DFT results

Within HSE06, a (1 1 0)-oriented AsBiCa2Cd surface (#36) (8.6 Å thick film) is found to have an ionisation energy of 3.3 eV.
Within HSE06, a (10-10)-oriented CSnY2 surface (#194) (15.5 Å thick film) is found to have a calculated band gap of 0.0 eV.
Within HSE06, an I-on-Se substitution (ISe) (next to 1 Pt and 2 Ti) in PtS2Se2Ti (#6) (1/8 substitution) is found to have a calculated largest gap near EF of 0.540 eV and a calculated energy gap between occupied and unoccupied states of 0.000 eV.
A Ga-on-Ge substitution (GaGe) in CuGe2Mg3Sc3 (#157) (1/6 substitution) was studied in r2SCAN, where its cell length a equals 6.992 Å, its c-axis lattice parameter equals 4.039 Å, its mean dopant-site bond length (CN = 9) equals 2.834 Å and its change in average atomic volume equals 0.355 %.
Within r2SCAN+D3(BJ), an Al-on-Sn substitution (AlSn) in NbS2Se2Sn (#164) (1/4 substitution) is found to have a N(E) within ~0.4 eV of EF of 0.322 states/eV per atom.
Within PBEsol, a (0 0 1)-oriented Ta2W surface (#63) (9.2 Å thick film) is found to have a N(E) within ~0.2 eV of EF of 0.935 states/eV per atom.
LaPd4Sr3 (#123) was studied in r2SCAN, where its N(E) within ~0.4 eV of EF equals 0.353 states/eV per atom.
Within MS2, Ca2S3SeSn2 (#139) (remark: doubtful: it includes the strain energy of another functional's geometry) is found to have an E_f of -1.4 eV/atom.
Within PBEsol, Bi3O12Ra2Sb (#5) (remark: doubtful: the cell isn't fully relaxed) is found to have a mh* (harmonic average over directions) of 2.632 m0 and a ΔH_mix relative to RaBi2O6 (P-31m) and RaSb2O6 (P-31m) of 2.015 meV/atom.
Within BEEF-vdW, the (010) surface of La6NSe3S2 (C2/m) (18.4 Å film) is found to have an E_vac − EF of 3.0 eV.
The (110) surface of MgLa2Zn (P4/mmm) (8.0 Å film) was studied in MACE-MPA-0 (machine-learned potential), where its surface energy per unit area equals 0.7 J m-2.
Within r2SCAN, LaCu2SnSb (P4/nmm) is found to have a cell volume per atom of 22 Å³ per atom.